Crystal & Space group & Case & Functional & Cell volume per atom [Å³ per atom] \\
\hline
Mo2Ti & Fmmm & -1% uniaxial strain along [010] & PET-OMAD-S (machine-learned potential) & 15.3 \\
BiSbTe3 & P21/m & +0.5% biaxial strain in the (001) plane & LDA & 32.5 \\